Calculated properties

Formula & Symmetry & System & Functional & Result & experimental value \\
\hline
LiZr$_2$S$_3$ & P6$_3$22 & nonmagnetic calculation & r2SCAN & mass density 4.47 g cm⁻³; crystal binding energy relative to isolated atoms 5.40 eV per atom; D(E$_F$) 0.204 per eV per atom & - \\
ZnNiSb$_2$O$_5$ & P2$_1$/c & - & r2SCAN+U+rVV10 & mass density 5.11 g cm⁻³; ΔE vs. competing phases 120 meV atom⁻¹ & - \\
ErH2(BH4) & P-1 & - & r2SCAN+rVV10 & mass density 4.70 g cm⁻³; ΔE vs. competing phases 51 meV atom⁻¹ & - \\
NiMnO$_3$ & C2/m & - & r2SCAN & mass density 5.68 g cm⁻³; ΔE vs. competing phases 120 meV atom⁻¹; crystal binding energy relative to isolated atoms 4.91 eV per atom; D(E$_F$) 0.02 per eV per atom & - \\
cobaltous oxide & Fm$\bar{3}$m & - & r2SCAN+U & mass density 6.43 g cm⁻³; ΔE vs. competing phases 8 meV atom⁻¹ & CoO (cubic, Fm-3m): density = 6.43 g/cm³ \\
CoTa$_2$O$_7$ & Pnma & - & r2SCAN+U+rVV10 & mass density 7.24 g cm⁻³; ΔE vs. competing phases 155 meV atom⁻¹ & - \\
Rh(CO$_2$)(CO$_3$) & P$\bar{1}$ & - & r2SCAN+rVV10 & mass density 3.28 g cm⁻³; ΔE vs. competing phases 63 meV atom⁻¹; crystal binding energy relative to isolated atoms 5.61 eV per atom & - \\
Cu$_2$VO$_5$ & C2/m & - & r2SCAN & mass density 4.37 g cm⁻³; ΔE vs. competing phases 45 meV atom⁻¹; crystal binding energy relative to isolated atoms 4.78 eV per atom & - \\